orthorhombic CuAlTeSe (I212121, No. 24), (110) facet, CuAlTe2 termination above CuAlSe2, from the bulk band edges
functional: HSE06 hybrid DFT
ionization potential (IP): 5.73 eV

cubic ordered Ba0.25Sr0.75F2 (Pm-3m, No. 221), Sr_{Ba}, growth conditions giving the lowest defect formation energy
functional: r2SCAN with HSE06 band edges
remark: Its formation energy is below zero at every Fermi level, so either the crystal takes up this defect in bulk, or a competing phase that would limit it isn't listed
formation energy at the VBM for charge state +1: -2.08 eV
formation energy at the VBM for charge state 0: -0.31 eV

Ba3(BO3)P (P63/mmc), (11-24) surface, ending in O over Ba, from the bulk band edges
functional: r2SCAN meta-GGA
remark: The ionisation energy lies outside the usual range, so it may be wrong
ionization potential (IP): 1.68 eV

rhombohedral BaNi2(PO4)2 (R-3, No. 148), neutral V_{P}, P-rich chemical potentials
functional: r2SCAN+U
formation energy before geometry optimization: 15.96 eV
total moment difference (final − initial): 1 μ_B

MgCN2 (P63/mmc), (10-10) surface, ending in CN2 over 2 Mg
functional: r2SCAN meta-GGA
E_surf: 0.70 J m-2

RbZn2(HPO4)(PO4) (P-1), F on O's site, site 2i at 0.43 0.7 0.55
functional: HSE06 hybrid DFT
transition level ε(-1/+1) measured from the VBM: 3.69 eV
transition level ε(-1/+1) measured down from the CBM: 2.27 eV

monoclinic ordered CuAlTe1.5S0.5 (C2, No. 5), (110) facet, S termination above Al, from the bulk band edges
functional: r2SCAN+rVV10
ionization potential (IP): 5.14 eV

monoclinic InAl2P3 (Cc, No. 9), P_{Al}, 4a site (0.0, 0.42, 1), most favorable growth conditions for the defect
functional: r2SCAN with HSE06 band edges
formation energy at the VBM for charge state +2: -0.62 eV
formation energy at the VBM for charge state +1: 0.62 eV
formation energy at the VBM for charge state 0: 2.10 eV
formation energy at the VBM for charge state -1: 4.26 eV
formation energy at the VBM for charge state -2: 6.83 eV

monoclinic RbTaO3, Cl_{O}, on the 4i (0.33, 0, 0.91) site
functional: r2SCAN with HSE06 band edges
zero-phonon energy for hole capture at a centre of charge 0: 4.25 eV
reorganization energy for hole capture by the q = 0 defect: 1.05 eV
mean energy of the phonons coupled to hole capture by a centre of charge 0: 75 meV
lower bound on the Huang–Rhys factor S for hole capture in charge state 0: 14.0
classical barrier ΔEb for non-radiative hole capture in the 0 charge state: 2.44 eV
luminescence band maximum for radiative capture of a hole by the defect with charge 0: 3.20 eV

L12 Mn3Ge (Pm-3m, No. 221), Al at infinite dilution
functional: r2SCAN meta-GGA
remark: it replaces Ge; with a chemical potential of -0.48 eV for the replaced atom
heat of solution with respect to the pure elemental solute: -0.55 eV

orthorhombic Pr11Ni4In9 (Cmmm, No. 65), (110) facet, half a plane of Pr termination above PrIn
functional: r2SCAN meta-GGA
azimuthally averaged tensile surface stress: 0.8 N/m

CaCl2-type PtO2, Pt_{i}, in equilibrium with the competing phases the host would decompose into
functional: r2SCAN with HSE06 band edges
remark: further charges may be stable
midgap formation energy: 5.00 eV

orthorhombic BaAl4S7 (Pmn21, No. 31), (100) facet, half a plane of BaS termination above AlS2, from the bulk band edges
functional: r2SCAN meta-GGA
electron affinity (EA): 2.16 eV

tetragonal LiCa2C3H (P4/mbm, No. 127), (110) facet, Ca termination above C, from the bulk band edges
functional: r2SCAN meta-GGA
ionization potential (IP): 3.21 eV

In0.378Ga0.622Sb (F-43m, No. 216), random substitutional alloy
functional: r2SCAN+rVV10
atomic volume: 30.7 Å³/atom

hexagonal SrAlSi (P-6m2, No. 187), (10-10) facet, Al termination above Si
functional: r2SCAN meta-GGA
WF: 3.87 eV

monoclinic double perovskite Sr2InNbO6, Li_{Sr}, growth conditions giving the lowest defect formation energy
functional: r2SCAN with HSE06 band edges
midgap formation energy: 0.63 eV

SrTi(AsO4)2 (C2/m)
functional: r2SCAN meta-GGA
atomic volume: 13.9 Å³/atom

SrIr2P2 (P3221)
functional: r2SCAN meta-GGA
nearest-neighbour Ir–P distance: 2.27 angstrom
nearest-neighbour Sr–P distance: 3.08 angstrom

orthorhombic CaY2S4 (Pnma, No. 62), (100) facet, half a plane of S termination above half a plane of S, Y, Ca, Y, S, S, S, S, Y, Ca, Y and 2 S, from the bulk band edges
functional: r2SCAN meta-GGA
electron affinity (EA): 4.51 eV

orthorhombic Y2TeSe2 (Immm, No. 71), Dy_{Y}
functional: r2SCAN+rVV10 with HSE06 band edges
remark: 4f levels left out
transition level ε(0/+1) measured from the VBM: 0.03 eV
transition level ε(0/+1) measured down from the CBM: 2.10 eV

GeSi15 (P-1), (131) surface, ending in GeSi15 over GeSi15
functional: r2SCAN meta-GGA
E_surf: 1.65 J m-2

CeNiAs (P-6m2)
functional: r2SCAN meta-GGA
nearest-neighbour Ni–As distance: 2.36 angstrom
nearest-neighbour Ce–Ni distance: 3.10 angstrom

perovskite KMgF3 (Pm-3m, No. 221), Al_{Mg}, growth conditions giving the lowest defect formation energy
functional: r2SCAN with HSE06 band edges
remark: further charges may be stable
midgap formation energy: -1.50 eV

tetragonal Ag2MgSiS4 (I-4, No. 82), (110) facet, half a plane of AgMg termination above S
functional: r2SCAN meta-GGA
energy of occupied surface states above the valence band maximum: 0.16 eV
azimuthally averaged tensile surface stress: 0.4 N/m

cubic Ti2Ni (Fd-3m, No. 227), (111) facet, 3 Ti termination above Ni
functional: r2SCAN meta-GGA
WF: 3.20 eV

monoclinic Gd2Si2O7 (P21/c, No. 14), (10-1) facet, O termination above O, O and O, from the bulk band edges
functional: HSE06 hybrid DFT
electron affinity (EA): 2.05 eV

monoclinic SrSn(PO4)2 (C2/c, No. 15), Cl_{O}, Wyck. 8f, x/a = 0.05, y/b = 0.28, z/c = 0.1
functional: r2SCAN with HSE06 band edges
emission FWHM at 300 K for hole capture in charge state -1: 0.83 eV

VTe4 (P4/nbm)
functional: r2SCAN+rVV10
layer exfoliation energy: 19.0 meV/Å²
exfoliation energy: 75 meV per atom
exfoliation energy from a more stable stacking: 19.6 meV/Å²
single-layer electronic density of states at the Fermi energy: 0.16 per eV per atom
monolayer work function: 5.09 eV

sulvanite Cu3NbTe4 (P-43m, No. 215), V_{Nb}
functional: HSE06 hybrid DFT
remark: further charges may be stable
transition level ε(0/+1) measured from the VBM: 0.07 eV
transition level ε(0/+1) measured down from the CBM: 1.45 eV
transition level ε(-1/0) measured from the VBM: 0.57 eV
transition level ε(-1/0) measured down from the CBM: 0.95 eV
transition level ε(-2/-1) measured from the VBM: 0.99 eV
transition level ε(-2/-1) measured down from the CBM: 0.53 eV

monoclinic Ni2V2O7 (P21/c, No. 14), (010) facet, O (out of Ni2O5) termination above V, O, Ni2O4 (out of Ni2O5) and O, from the bulk band edges
functional: r2SCAN+U
ionization potential (IP): 8.21 eV

monoclinic Dy5S7 (C2/m, No. 12), (010) facet, Dy5S7 termination above Dy5S7
functional: r2SCAN meta-GGA
azimuthally averaged tensile surface stress: 0.7 N/m